{"compound": "Mg2ZnHgSe2Te2", "space_group": "Amm2", "method": "HSE", "volume [Å³/atom]": 29}
{"compound": "Bi2Ge3O9", "space_group": "P63/m", "method": "LDA", "remark": "doubtful: it includes the strain energy of another functional's geometry", "formation energy [eV/atom]": -1.8}
{"compound": "Y5IrZn4", "space_group": "P4/mmm", "system": "neutral Ir on the Zn site (14-fold site), 40-atom host supercell", "method": "r2SCAN+SOC", "density of states within about 0.4 eV of the Fermi level [states/eV per atom]": 0.641}
{"compound": "Li2Ba2PSb", "space_group": "P-6m2", "method": "GGA-PBEsol", "elastic constant C13 [GPa]": 22.60, "elastic constant C33 [GPa]": 53.92, "elastic constant C44 [GPa]": 29.63, "Poisson's ratio (Hill average)": 0.208, "longitudinal speed of sound in a polycrystal [km/s]": 4.076, "transverse speed of sound in a polycrystal [km/s]": 2.475}
{"compound": "AuAgIn4", "space_group": "P4/mmm", "system": "neutral Au vacancy, 24-atom host supercell", "method": "r2SCAN+SOC", "density of states within about 0.4 eV of the Fermi level [states/eV per atom]": 0.364}
{"compound": "TiSi3TaC5", "space_group": "P3m1", "system": "neutral C vacancy (site 1 of 5), vs. pure elements, 40 atoms/cell", "method": "GGA-PBEsol", "formation energy [eV]": 0.8}
{"compound": "BaSrIr4CuSb3", "space_group": "I212121", "method": "r²SCAN", "formation energy [eV/atom]": -0.5}
{"compound": "InGa3Al2N3AsP2", "space_group": "P1", "method": "r²SCAN", "density [g/cm³]": 4.702, "mean distance to the nearest neighbour [Å]": 2.096, "lattice constant a [Å]": 6.157, "lattice constant b [Å]": 6.159, "lattice constant c [Å]": 6.948, "mean distance from Ga to its nearest neighbour [Å]": 2.040}
{"compound": "Fe3PbGe2", "space_group": "P6/mmm", "method": "r²SCAN", "density of states within about 0.4 eV of the Fermi level [states/eV per atom]": 0.582, "spin polarisation near the Fermi level [%]": -17.32, "largest spin moment on one atom [μB]": 2.235}
{"compound": "Hf2GeSb", "space_group": "P63/mmc", "method": "r2SCAN+SOC", "density of states within about 0.4 eV of the Fermi level [states/eV per atom]": 0.436}
{"compound": "HfPdZn4", "space_group": "P6/mmm", "system": "substitutional Cd on the Zn site, 1 out of 24", "method": "GGA-PBEsol", "substitution energy [eV]": 0.6}
{"compound": "(010) IrPTe surface", "space_group": "Pmn21", "system": "9.8 Å thick film", "method": "sX-LDA", "remark": "doubtful: it includes the strain energy of another functional's geometry", "surface energy [J/m2]": 1.5}